{"formula": "Mg4CdZnS6", "sg": "P2/m", "case": "Al substituting for Cd, 1 in 4", "xc": "hybrid DFT (HSE06)", "theoretical largest eigenvalue gap in the neighborhood of the Fermi level [eV]": 2.534, "theoretical occupied-unoccupied gap [eV]": 0.000}
{"formula": "Fe2Mn", "sg": "P-3m1", "xc": "DFT (PBEsol)", "Voigt–Reuss–Hill shear modulus [GPa]": 109.6, "E_Hill [GPa]": 286.0, "elastic constant C11 [GPa]": 431.7, "elastic constant C12 [GPa]": 160.7, "elastic constant C13 [GPa]": 140.6, "elastic constant C33 [GPa]": 451.3}
{"formula": "Ag2GeSTe2 (0 1 0)", "sg": "Cmc21", "case": "film 7.3 angstroms in thickness", "xc": "hybrid DFT (HSE06)", "ionization energy [eV]": 5.74}
{"formula": "Al2O6SnZn", "sg": "R3", "case": "neutral zinc antisite on the aluminum site (ZnAl) (site 2 of 2), 40 atoms per supercell", "xc": "r2SCAN+D3(BJ)-ATM", "total spin moment per cell [μ_B]": 1, "maximum spin magnetic moment on a single atom [μ_B]": 0.105}
{"formula": "AlAu2La2", "sg": "P4/mbm", "xc": "hybrid DFT (HSE06)", "remark": "doubtful: it includes the strain energy of another functional's geometry", "ΔH_f [eV/atom]": -0.74}
{"formula": "AsSr (1 0 0)", "sg": "Immm", "case": "film 6.9 angstroms in thickness", "xc": "hybrid DFT (HSE06)", "ionization energy [eV]": 3.11}
{"formula": "Ag2HgI4", "sg": "I-4", "case": "neutral I vacancy, 35-atom cell, from the pure elements", "xc": "DFT (r2SCAN)", "defect formation energy [eV]": 2.18}
{"formula": "AuPd2InSn2", "sg": "P-3m1", "case": "(11-20) surface, 6.8 Å film", "xc": "DFT (r2SCAN)", "⟨d_NN⟩ [Å]": 2.725, "z_max − z_min of the slab's atomic positions [Å]": 4.930, "shortest nearest-neighbor distance [Å]": 2.616}
{"formula": "AgIn3", "sg": "Pm-3m", "case": "Sn substituting for In (10-fold site), 1 in 18", "xc": "DFT (r2SCAN)", "D(E) averaged from about 0.4 eV below to about 0.4 eV above E_F [states/eV per atom]": 0.377}
{"formula": "N3Nb2Zr", "sg": "R32", "case": "neutral niobium vacancy (VNb) (site 2 of 2), 48 atoms per supercell", "xc": "AM05", "D(E) averaged from about 0.4 eV below to about 0.4 eV above E_F [states/eV per atom]": 0.321}
{"formula": "Ge8Mo2RuTa", "sg": "Pm", "case": "neutral germanium vacancy (VGe) (site 6 of 8), 24-atom supercell, elemental reference states", "xc": "r2SCAN+rVV10", "defect formation energy [eV]": 1.68}
{"formula": "CsF6Pt", "case": "(11-20) thin film, with a thickness of about 8 Å, orientation given in the ordered crystal's own axes", "xc": "DFT (PBEsol)", "D(E) averaged from about 0.2 eV below to about 0.2 eV above E_F [states/eV per atom]": 1.807}
{"formula": "Au2LaZn2", "sg": "I4/mmm", "xc": "PET-MAD-S 1.6 (machine-learned potential)", "lowest q = 0 optical phonon frequency ν_opt (minus sign if imaginary) [cm^-1]": 54.56}
{"formula": "In3La3Rh2 (10-10)", "sg": "P-62m", "case": "film 6.6 angstroms in thickness", "xc": "vdW-DF-cx", "theoretical E_gap [eV]": 0.00}
{"formula": "Nb2Pd", "sg": "P4/nmm", "case": "palladium-site silver (AgPd), 1 of 8 replaced", "xc": "hybrid DFT (HSE06)", "D(E) averaged from about 0.4 eV below to about 0.4 eV above E_F [states/eV per atom]": 0.642}
{"formula": "SrS3", "sg": "Aea2", "case": "(100) surface, 13.5 Å film", "xc": "HISS", "E_vac − E_CBM [eV]": 2.72}
{"formula": "AsC2GeZr4 (11-20)", "sg": "P-6m2", "case": "film 5.0 angstroms in thickness", "xc": "r2SCAN+D3(BJ)", "work function Φ [eV]": 3.45}
{"formula": "TiTa3Co8", "sg": "P-4m2", "case": "Sn substituting for Ta (next to 12 Co and 4 Ta), 1 in 6", "xc": "r2SCAN+rVV10", "ΔE_sub [eV]": 0.39}
{"formula": "CdI2-type nickel dioxide", "case": "oxygen-site silicon (SiO), 1 of 18 replaced", "xc": "PBEsol+DMFT", "maximum long-time d-shell magnetic moment in the paramagnetic phase [μ_B]": 0.038, "largest instantaneous d-electron local moment [μ_B]": 1.207}
{"formula": "BBaCuSe3", "sg": "C2/m", "xc": "hybrid DFT (HSE06)", "theoretical minimum direct band gap [eV]": 1.813}
{"formula": "Ge2SbSr5", "sg": "Fmmm", "case": "neutral antimony antisite on the germanium site (SbGe), 32-atom supercell, elemental reference states", "xc": "rev-vdW-DF2", "remark": "doubtful: it includes the strain energy of another functional's geometry", "defect formation energy [eV]": -0.62}
{"formula": "Co8N (1 1 1)", "sg": "Fm-3m", "case": "film 4.1 angstroms in thickness", "xc": "PBEsol+SOC", "total magnetic moment per atom [μB per atom]": 1.30}
{"formula": "Cu2H2NaO10Se2", "sg": "C2/m", "case": "neutral copper vacancy (VCu), 34 atoms per supercell", "xc": "hybrid DFT (HSE06)", "theoretical largest eigenvalue gap in the neighborhood of the Fermi level [eV]": 2.290, "theoretical occupied-unoccupied gap [eV]": 0.451, "total spin moment per cell [μ_B]": 1, "maximum spin magnetic moment on a single atom [μ_B]": 0.387}
{"formula": "LiNaO4PdZn", "sg": "P2/m", "xc": "MACE-MPA-0 (machine-learned potential)", "ΔH_f [eV/atom]": -1.29}